a-Si₀.₇₆Ca₀.₂₄O₀.₆₇N₀.₇₂₆ was studied in r2SCAN+rVV10 (remark: a learned potential made the glass; this method failed its lab check; its conductivities tend to be low), where its Allen-Feldman thermal conductivity (600 K) equals 1.25 W/(m K).
Within r2SCAN+rVV10, non-crystalline Si-Mg-Ti-O (cation ratio Si:Mg:Ti = 56:39:5) (remark: a learned potential made the glass; this method failed its lab check; its conductivities tend to be low) is found to have a Allen-Feldman thermal conductivity (600 K) of 1.25 W/(m K).
Within r2SCAN+rVV10, amorphous Sb41Te59 (remark: a learned potential made the glass; this method failed its lab check; its conductivities tend to be low) is found to have a Allen-Feldman thermal conductivity (100 K) of 0.150 W/(m K), a Allen-Feldman thermal conductivity (150 K) of 0.157 W/(m K), a Allen-Feldman thermal conductivity (200 K) of 0.159 W/(m K), a Allen-Feldman thermal conductivity (250 K) of 0.160 W/(m K), a Allen-Feldman thermal conductivity (400 K) of 0.161 W/(m K) and a Allen-Feldman thermal conductivity (500 K) of 0.162 W/(m K).
Within r2SCAN+rVV10, non-crystalline B₂C₃ (density 2.356 g/cm³) (remark: a learned potential made the glass; this method failed its lab check; its conductivities tend to be low) is found to have a Allen-Feldman thermal conductivity (100 K) of 0.463 W/(m K), a Allen-Feldman thermal conductivity (150 K) of 0.842 W/(m K), a Allen-Feldman thermal conductivity (200 K) of 1.21 W/(m K), a Allen-Feldman thermal conductivity (250 K) of 1.52 W/(m K), a Allen-Feldman thermal conductivity (400 K) of 2.14 W/(m K) and a Allen-Feldman thermal conductivity (500 K) of 2.36 W/(m K).
non-crystalline Si₃₄Zr₅.₁O₂₆.₂N₃₄.₇ was studied in r2SCAN+rVV10 (remark: a learned potential made the glass; this method failed its lab check; its conductivities tend to be low), where its Allen-Feldman thermal conductivity (100 K) equals 0.426 W/(m K), its Allen-Feldman thermal conductivity (150 K) equals 0.655 W/(m K), its Allen-Feldman thermal conductivity (200 K) equals 0.829 W/(m K), its Allen-Feldman thermal conductivity (250 K) equals 0.960 W/(m K), its Allen-Feldman thermal conductivity (400 K) equals 1.20 W/(m K) and its Allen-Feldman thermal conductivity (500 K) equals 1.28 W/(m K).
non-crystalline arsenic-sulfur (38 at.% As and 62 at.% S) was studied in r2SCAN+rVV10 (remark: a learned potential made the glass; this method failed its lab check; its conductivities tend to be low), where its Allen-Feldman thermal conductivity (600 K) equals 0.199 W/(m K).
non-crystalline silicon-tellurium (16 at.% Si and 84 at.% Te) was studied in r2SCAN+rVV10 (remark: a learned potential made the glass; this method failed its lab check; its conductivities tend to be low), where its Allen-Feldman thermal conductivity (100 K) equals 0.116 W/(m K), its Allen-Feldman thermal conductivity (150 K) equals 0.120 W/(m K), its Allen-Feldman thermal conductivity (200 K) equals 0.122 W/(m K), its Allen-Feldman thermal conductivity (250 K) equals 0.123 W/(m K), its Allen-Feldman thermal conductivity (400 K) equals 0.124 W/(m K) and its Allen-Feldman thermal conductivity (500 K) equals 0.124 W/(m K).
non-crystalline silicon-tellurium-selenium (8 at.% Si, 14 at.% Te and 78 at.% Se) was studied in r2SCAN+rVV10 (remark: a learned potential made the glass; this method failed its lab check; its conductivities tend to be low), where its Allen-Feldman thermal conductivity (600 K) equals 0.130 W/(m K).
Within r2SCAN+rVV10, non-crystalline (Al₀.₅₄La₀.₄₆)₂O₃ (remark: a learned potential made the glass; this method failed its lab check; its conductivities tend to be low) is found to have a Allen-Feldman thermal conductivity (600 K) of 0.922 W/(m K).
Within r2SCAN+rVV10, non-crystalline (Zr₀.₄₄Ge₀.₃₇Hf₀.₁₉)O₂ (remark: a learned potential made the glass; this method failed its lab check; its conductivities tend to be low) is found to have a Allen-Feldman thermal conductivity (100 K) of 0.412 W/(m K), a Allen-Feldman thermal conductivity (150 K) of 0.567 W/(m K), a Allen-Feldman thermal conductivity (200 K) of 0.677 W/(m K), a Allen-Feldman thermal conductivity (250 K) of 0.756 W/(m K), a Allen-Feldman thermal conductivity (400 K) of 0.886 W/(m K) and a Allen-Feldman thermal conductivity (500 K) of 0.928 W/(m K).
Within r2SCAN+rVV10, non-crystalline Zn-Zr-Ga-O (cation ratio Zn:Zr:Ga = 65:28:7) (remark: a learned potential made the glass; this method failed its lab check; its conductivities tend to be low) is found to have a Allen-Feldman thermal conductivity (600 K) of 1.02 W/(m K).
Within r2SCAN+rVV10, amorphous Ti37La36Hf27 oxide (remark: a learned potential made the glass; this method failed its lab check; its conductivities tend to be low) is found to have a Allen-Feldman thermal conductivity (600 K) of 0.922 W/(m K).
non-crystalline gallium-antimony-selenium (24 at.% Ga, 18 at.% Sb and 58 at.% Se) was studied in r2SCAN+rVV10 (remark: a learned potential made the glass; this method failed its lab check; its conductivities tend to be low), where its Allen-Feldman thermal conductivity (100 K) equals 0.162 W/(m K), its Allen-Feldman thermal conductivity (150 K) equals 0.175 W/(m K), its Allen-Feldman thermal conductivity (200 K) equals 0.181 W/(m K), its Allen-Feldman thermal conductivity (250 K) equals 0.183 W/(m K), its Allen-Feldman thermal conductivity (400 K) equals 0.187 W/(m K) and its Allen-Feldman thermal conductivity (500 K) equals 0.187 W/(m K).
non-crystalline Si₃₅.₄O₅₂.₃N₁₂.₃ was studied in r2SCAN+rVV10 (remark: a learned potential made the glass; this method failed its lab check; its conductivities tend to be low), where its Allen-Feldman thermal conductivity (600 K) equals 1.24 W/(m K).
an amorphous solid of 25.0% Na2O, 75.0% SiO2 by moles was studied in r2SCAN+rVV10 (remark: a learned potential made the glass; this method failed its lab check; its conductivities tend to be low), where its Allen-Feldman thermal conductivity (600 K) equals 0.881 W/(m K).
non-crystalline Si₁₉.₄Al₁₂.₇La₅.₂O₅₆.₄N₆.₃ was studied in r2SCAN+rVV10 (remark: a learned potential made the glass; this method failed its lab check; its conductivities tend to be low), where its Allen-Feldman thermal conductivity (100 K) equals 0.396 W/(m K), its Allen-Feldman thermal conductivity (150 K) equals 0.567 W/(m K), its Allen-Feldman thermal conductivity (200 K) equals 0.691 W/(m K), its Allen-Feldman thermal conductivity (250 K) equals 0.781 W/(m K), its Allen-Feldman thermal conductivity (400 K) equals 0.940 W/(m K) and its Allen-Feldman thermal conductivity (500 K) equals 0.996 W/(m K).